* monoclinic LaY3Pd4O10 [Pm, monoclinic], +2.4% biaxial strain in the (001) plane: PBE0 calculated minimum direct energy gap 3.542 eV
* monoclinic Sr2TaNbF14 [Pm, monoclinic], -0.75% biaxial strain in the (001) plane: DFT-HSE06 calculated minimum direct energy gap 7.000 eV